r2SCAN run on ZnGa₂GeO₆ (No. 123) finished: ΔE_f = -0.81 eV atom⁻¹
MACE-MPA-0 (machine-learned potential) run on MnCoNi₂Al₄ (No. 123) finished: volume = 12.1 Å^3/atom
HSE06 run on CaMgPd2Si2 (P-3m1), +1% uniaxial strain along [11-20] finished: mean density of states in a window of roughly ±0.2 eV centred on E_F = 0.317 states/eV per atom
vdW-DF3-opt2 run on In2AsP (P4/mmm) finished: mean density of states in a window of roughly ±0.4 eV centred on E_F = 0.472 states/eV per atom